amorphous InGaZnO4, In atom (bonded to 6 O; 3.92 Å from the defect) at an O vacancy holding one H (charge +1; as H on metal; the missing O was bonded to 1 In and 2 Ga; nearest metals Ga at 1.9 Å, Ga at 2.1 Å, In at 2.3 Å, Zn at 2.8 Å and Zn at 3.1 Å)
functional: r2SCAN
remark: not checked against measurements; a learned potential made the glass; includes a lasting rearrangement of the glass; without the cell's charged background, about 0.2 eV higher per unit of positive charge; with the core hole its sign may differ
initial-state chemical shift of the In 1s binding energy from its mean in the defect-free film: -0.35 eV
In 1s BE shift (initial state only, same atom, defective minus pristine): 0.23 eV